DFT results

Crystal	Symmetry	System	Theory	Remark	Result
the reaction CH3C(CH2)CH2* → tmm* + H* on Mo(111)	-	tmm: trimethylenemethane	harmonic transition-state theory on rev-vdW-DF2	this method missed its lab check on barriers	log10 of the forward rate constant in s⁻¹ (200 °C) 10.1; log10 of the forward rate constant in s⁻¹ (300 °C) 10.5; log10 of the forward rate constant in s⁻¹ (400 °C) 10.8; log10 of the backward rate constant in s⁻¹ (300 °C, per site at unit coverages) 5.8
atomic H adsorbed on Al-terminated θ-CuAl2(001) precovered with 13.7 O per nm²	-	1.46 nm² cell	rev-vdW-DF2	this method missed its lab check on clean surfaces; the surface itself rearranges; the layer rearranges into a lower form than its reference; the layer has a lower arrangement that the search missed; may include a further rebuilding of the surface	formation energy (against H2(g)) -0.25 eV; change in adsorption energy from the clean surface (positive if weaker) -0.16 eV
gas-phase dissociative ionization e⁻ + Ir(CO)(CNMe) → Ir(CNMe)⁺ + CO + 2 e⁻	-	CNMe: methyl isocyanide	ωB97M-V//ωB97X-D3(BJ)	not checked against measurements	thermochemical threshold energy at 0 K 9.37 eV
wurtzite ZnO	P63mc	interstitial Ni, with the pure elements as reservoirs	rev-vdW-DF2 with HSE06 band edges	a lower state may be missing; not checked against measurements	formation energy with Fermi level in mid gap 2.08 eV; most stable charge with Fermi level in mid gap 2 e
zincblende gallium(III) antimonide	F-43m	H dopant on a Sb site (H_Sb), charge -2, H relaxed off the site, like an interstitial beside a vacancy, no free-carrier scattering, 1e20 defects/cm³	r2SCAN + T-matrix and Boltzmann transport	this method missed its lab check on dopants that give free carriers; the defect's scattering is probably a little low; rough, as an atom is too loosely held to be harmonic	lattice thermal conductivity at 300 K (free paths limited by boundaries to 20 nm) 2.59 W/(m K); lattice thermal conductivity at 300 K (free paths limited by boundaries to 100 nm) 3.90 W/(m K); lattice thermal conductivity at 300 K (free paths limited by boundaries to 1000 nm) 5.59 W/(m K)
[Co(NO3)(OH)(H2O)4] species in an aqueous medium	-	octahedral, quartet, ligand bound by 1 O; ligand, in any protonation state: nitrate	B3LYP-D4/C-PCM with 12 explicit outer waters	-	mean bond length from Co to the ligand's O 2.232 Å; mean bond length from Co to hydroxide 2.011 Å; mean bond length from Co to water 2.160 Å; number of hydrogen bonds donated to the outer waters 7; number of hydrogen bonds accepted from the outer waters 7
nitrogen interstitial at the Σ5 (310)[001] symmetric tilt GB in IrAl (CsCl structure type)	-	one solute atom per 0.85 nm²	RPBE	not checked against measurements	Rice-Wang change in the work of separation per solute atom (negative if embrittling) (solute at its most stable site on either fracture surface) -0.64 eV
reactant complex of the gas-phase reaction HfCp2Cl2 + C6H5OH → Hf(OC6H5)Cp2Cl + HCl	-	singlet; second reactant: a molecular model of a phenolic hydroxyl; surface modeled: an oxidised carbon mask, or a resist	r2SCAN-D4//ωB97X-D3(BJ)	not checked against measurements	enthalpy at 298 K relative to the separated reactants -32.1 kJ/mol
an isolated pair of neutral N and Ne atoms	-	lowest electronic state found, spin-unrestricted	scalar-relativistic r2SCAN	-	net number of unpaired spins (2.2 Å apart) 3; net number of unpaired spins (2.4 Å apart) 3; net number of unpaired spins (2.6 Å apart) 3
bare Si(100), with buckled dimers (p(2×2))	-	Cl atom (bonded to B; one of 3 alike) of intact adsorbed BCl3, coverage 0.85 per nm²	PBEsol ΔSCF on r2SCAN+rVV10 geometries	its lab check passed, but had no case like this; at best metastable, as a reacted form is lower	core-level Cl 2p3/2 binding energy (from the vacuum level of the adsorbate-free surface, calibrated to one measured line) 203.28 eV
amorphous silicon oxycarbide with 9% C and no H (modelled as Si42C10O64)	-	one Ne atom, at one cell's bottleneck, in a ring of 7 Si and 7 O atoms, centred 2.28 Å from the nearest atom of the undisturbed glass, closest contact Ne to O 2.43 Å	rev-vdW-DF2 on r2SCAN+rVV10 geometries	not checked against measurements; the glass is a bond-switching model	barrier to permeation (highest point of the easiest path through the glass, relative to the free gas) 0.31 eV; barrier to diffusion (highest point of the easiest path through the glass, relative to the lowest site) 0.41 eV
amorphous 1:3:2 indium-gallium-zinc oxide	-	Ga atom (neighbours O at 1.84, 1.85, 1.86 and 1.92 Å; nearest metal Zn at 2.82 Å; 4.86 Å from the defect) at an O vacancy holding one H (charge 0; as H on metal; the missing O was bonded to 1 Ga and 3 Zn; nearest metals Zn at 1.4 Å, Ga at 1.8 Å, Ga at 3.2 Å, Zn at 3.4 Å and Ga at 3.6 Å)	HSE06 on r2SCAN geometries	a learned potential made the glass; this form is never the stable one in HSE06	net s spin on the atom (in its PAW sphere) 0.004 electrons; net p spin on the atom (in its PAW sphere) 0.004 electrons; net d spin on the atom (in its PAW sphere) 0.001 electrons
amorphous 4:2:3 indium-gallium-zinc oxide	-	O atom (bonded to 2 In, 1 Ga and 1 Zn at 1.93 to 2.26 Å), defect-free, quenched sample 2	r²SCAN	such values missed their lab check; a learned potential made the glass	quadrupole coupling C_Q of ¹⁷O 2.76 MHz; field-gradient asymmetry η 0.78
Al	Fm-3m	Al migration by the vacancy mechanism, path: a nearest-neighbour hop	r²SCAN	the same calculation in PBEsol missed its lab check	lowest principal value of the saddle's elastic dipole less the ground state's orientation average (positive if it expands the crystal) 0.3 eV; middle principal value of the saddle's elastic dipole less the ground state's orientation average (positive if it expands the crystal) 0.5 eV; highest principal value of the saddle's elastic dipole less the ground state's orientation average (positive if it expands the crystal) 5.6 eV
polar o-HfO2 with 75% of the cations replaced by Zr	-	stress-free, one quasi-random Zr24Hf8O64 cell, uniform polarization reversal with oxygen crossing the cation planes, through Pbcm	r²SCAN	the same calculation in r2SCAN+rVV10 missed its lab check; real films switch at far lower fields	intrinsic coercive field from the path's steepest slope (forward) 15.4 MV/cm; intrinsic coercive field from the path's steepest slope (backward) 15.5 MV/cm
a vacancy of Se beside a vacancy of Se in free-standing monolayer PdSe2 (pentagonal)	-	-	HSE06	such values missed their lab check	transition level above valence band (+1/0) 0.48 eV; transition level below conduction band (+1/0) 1.73 eV; transition level relative to the vacuum level (+1/0) -5.49 eV; transition level above valence band (0/-1) 1.69 eV; transition level below conduction band (0/-1) 0.52 eV; transition level relative to the vacuum level (0/-1) -4.29 eV
hexagonal dipalladium silicide (Pd2Si)	P-62m	anti-site disordering, long-range order parameter 0.50, where 1 is ordered and 0 random, atoms at rest, averaged over directions	r2SCAN + Kubo-Greenwood on PBEsol geometries	not checked against measurements; part may come from the host's own distortion; the lattice partly rebuilt itself on relaxing; a cell changed shape, which a film might not allow	residual resistivity 145 μΩ cm
cubic ruthenium monosilicide (RuSi)	Pm-3m	oxygen trapped by the silicon vacancy, O next to 1 Si	PBEsol on rescaled r2SCAN geometries	not checked against measurements	binding energy of interstitial O to the vacancy (positive if they attract, without zero-point energy) 0.96 eV; binding energy of interstitial O to the vacancy (positive if they attract, with zero-point energy from r2SCAN) 0.98 eV
reaction CoCp2* + H* → Co(Cp)* + CpH* on Co/Si-terminated CoSi(100)	-	-	harmonic transition-state theory on rev-vdW-DF2	this method missed its lab check on barriers; the path may rise further; only an estimate, as no saddle converged	log10 of the forward rate constant in s⁻¹ (200 °C, per site at unit coverages) -4.3; log10 of the forward rate constant in s⁻¹ (300 °C, per site at unit coverages) -1.2; log10 of the forward rate constant in s⁻¹ (400 °C, per site at unit coverages) 0.9; log10 of the backward rate constant in s⁻¹ (300 °C, per site at unit coverages) -16.6
polar Pca2₁ Hf0.5Zr0.5O2 containing Mg on 3.12% of cation sites together with compensating O-site vacancies on 1.56% of O sites	-	(001) film at +2% biaxial strain, one quasi-random Zr16Hf15MgO63 cell	r²SCAN	not checked against measurements	mean static permittivity (at fixed strain) 26.1; static permittivity normal to the film (at fixed strain) 27.5; mean optical permittivity 4.78; static permittivity along the long axis a (at fixed strain) 21.2; static permittivity along b (at fixed strain) 29.8; static permittivity along the polar axis c (at fixed strain) 27.5
Si dangling bond (backed by two Si and one O) with added SH near the interface of HfO2 on Si(001)	-	0.5 Å into the Si from interface 1, the upper (001) face of Si against HfO2	r²SCAN	one site in one model; the passivant also bonds to other atoms; this method missed its lab check	S-H bond length (charge state 0) 1.345 Å; harmonic S-H stretch wavenumber (charge state 0) 2624 cm-1; anharmonic S-H stretch wavenumber (charge state 0) 2510 cm-1; harmonic S-D stretch wavenumber (charge state 0) 1884 cm-1; anharmonic S-D stretch wavenumber (charge state 0) 1825 cm-1
gas-phase dissociative electron attachment e⁻ + Ru(allyl)2(CO) → Ru(allyl)(CO)⁻ + allyl	-	-	PBE0-D3(BJ)//ωB97X-D3(BJ)	not checked against measurements; a ground state's spin is unsure	thermochemical threshold energy at 0 K 1.84 eV
monoclinic (P21/c) Hf0.5Zr0.5O2 with uncompensated vacancies on 1.56% of the O sites	-	clamped to the polar phase's (111) plane at +2% biaxial strain, in its own lowest orientation, one quasi-random Hf16Zr16O63 cell	r2SCAN+rVV10	-	mean Born effective charge of Hf 5.25 e; mean Born effective charge of Zr 5.14 e; mean Born effective charge of O -2.64 e
SiH2N(CH3)2* → SiHN(CH3)2* + H* on the Si-terminated CoSi2(111) surface	-	-	harmonic transition-state theory on r2SCAN+rVV10//rev-vdW-DF2	the same calculation in rev-vdW-DF2 missed its lab check on barriers	log10 of the forward rate constant in s⁻¹ (200 °C) 7.8; log10 of the forward rate constant in s⁻¹ (300 °C) 8.7; log10 of the forward rate constant in s⁻¹ (400 °C) 9.4; log10 of the backward rate constant in s⁻¹ (300 °C, per site at unit coverages) 7.6